Calculated properties

As₇Dy₂Ni₁₂ (P6̄)
functional: r²SCAN
electron group velocity at the Fermi surface: 1.94 10⁵ m/s